Ru Σ7(21-30) grain boundary with two B atoms | PBE | boundary energy: -0.379 J/m² | embrittling potency: -0.353 eV per solute | boundary expansion: 0.424 Å